Computed values

formula & theory & remark & dissociation energy at 0 K [eV] \\
\hline
reaction GeF$_2$(NH$_2$)⁺(g) → GeF$_2$(g) + NH$_2$⁺(g) & ωB97M-V//ωB97X-D3(BJ) & not checked against measurements & 3.90 \\